Beryllium impurity atoms dissolved in TiC (Fm-3m, #225) (chemical potentials bounded by the elemental phases or spontaneous vacancy formation, competing compounds not considered) was studied in PBEsol on r²SCAN geometries (remark: the same calculation in r2SCAN missed its lab check; this route is in doubt), where its equilibrium Ea for Ti-vacancy-assisted diffusion from the ground-state site, Ti-rich equals 10.08 eV and its activation energy for Ti-vacancy-mediated diffusion at equilibrium under C-rich conditions, referenced to the most stable site equals 8.44 eV.
Within r2SCAN, interstitial H in amorphous InGaZnO4 (cooled at 3 K/ps) (168-atom sample no. 6) (remark: a learned potential made the glass; the activation energy is too high, to judge by measurements) is found to have a minimax barrier for long-range diffusion starting at the lowest-energy site, charge state +1 of 1.28 eV.
A surface Si atom (bonded to 3 O and F, and to N of the adsorbate; 0.9 Å below the adsorbate-free surface's top heavy atom) beside intact adsorbed Mo(NtBu)2(NMe2)2 on F-terminated amorphous SiO2 (4.1 F nm⁻²) (adsorbate coverage of 0.69 per nm²) was studied in r²SCAN on r²SCAN+rVV10 geometries (remark: one small patch, and a learned potential made the glass; the surface is metastable, as it has a lower form), where its Si Bader charge (ground state) equals 3.22 e and its net Bader charge of the core-ionized silicon atom, core-hole charge included equals 3.30 e.
Within DD-PBE0 on HSE06 geometries, Al on Si's site next to B on C's site in 3C-SiC (F-43m) (3C polytype, charge -1, spin 1/2, about C3v symmetry, nucleus: B with 3 Si at 1.91 Å and 1 Al at 2.13 Å, part of the defect and with the most spin) is found to have an isotropic hyperfine parameter a for ¹¹B of 18.3 MHz, an axial part b of the boron-11 hyperfine tensor (where A∥ = a + 2b) of 30.6 MHz, a CQ(¹¹B) of 2.29 MHz and a ∫(ρ↑ − ρ↓) dV over the atom's Voronoi cell of 0.461 electrons.
Within ωB97M-V/SMD//B3LYP-D4, oxidation of the Si-H bond of Si(SiH3)(OH)2-H by H2O2 in F⁻-containing aqueous solution, Si(SiH3)(OH)2-H modelling Si (3 extra waters included explicitly, relative to the preassociated etchant at 1 M, multistep oxidation path) (remark: this method missed its lab check; the change with temperature is unreliable; probably too high, as this functional overestimates saddles with a long O-O bond) is found to have an activation free energy at 80 °C (largest rise from the reactants or any earlier minimum) of 112.4 kJ mol⁻¹ and a log10 k (Eyring, per bond, k in s⁻¹, 80 °C, 1 M preassociated etchant) of -3.8.
Within HSE06, the Mn(Ga)–Li(Ga) pair in GaN (global-minimum configuration found for each charge state) (remark: not checked against measurements) is found to have a (0/-1) charge transition level above the VBM at -1.5% hydrostatic volume change of 1.305 eV, a (0/-1) charge transition level above the VBM at +1.5% hydrostatic volume change of 1.242 eV, a thermodynamic transition level ε(0/-1) relative to the valence band maximum under -2% biaxial strain in the (001) plane of 1.348 eV, a thermodynamic transition level ε(0/-1) relative to the valence band maximum under +2% biaxial strain in the (001) plane of 1.059 eV, a Fermi level above EV at which the stable charge state changes between 0 and -1, for the lowest-energy defect orientation at -1% strain under uniaxial stress along [100] of 1.235 eV and a Fermi level above EV at which the stable charge state changes between 0 and -1, for the lowest-energy defect orientation at +1% strain under uniaxial stress along [100] of 1.199 eV.
An ordered monolayer of the phosphonic acid C10H6F17O3P (R-PO(OH)2 → RPO3H* + ½ H2, R = 1H,1H,2H,2H-perfluorodecyl) on (0001) face of bare ruthenium (molecular coverage 3.17 nm⁻², 2 per periodic cell) was studied in optB88-vdW on rev-vdW-DF2 geometries (remark: this kind of calculation missed its lab check; such changes were mostly too negative; noisy by about 0.05 eV), where its ΔΦ equals -0.49 eV.
Within ωB97X-D3(BJ), the protonolysis reaction SiCl(CH3)3(g) + HBr(g) → SiBr(CH3)3(g) + HCl(g) is found to have a Si-Br bond length in the first product (bond formed by the reaction) of 2.24 Å, a first-product Mayer bond order for the newly created Si–Br bond of 1.06, a Hirshfeld charge of Si in the first product of 0.37 e, a H–Cl internuclear separation for the new bond in the second-listed product of 1.28 Å and a Mayer bond order of the new H-Cl bond in the second product of 0.99.